DFT results

Formula & Symmetry & Case & Functional & Remark & Maximum change in position of a host atom [Å] \\
\hline
Mo3ReS6Se2 & Pmm2 & neutral Se interstitial, 24-atom cell & r2SCAN+D3(BJ) & doubtful: a label or description may not fit the structure that was computed & 1.145 \\